DFT results

## film of orthorhombic Al₄CO₄(110) on hexagonal AlN(101̄0)
r2SCAN+rVV10 results
work of interfacial separation: 1.64 J m⁻²
shortest nearest-neighbour distance across the interface: 1.83 Å
potential step due to the interface dipole: 0.691 eV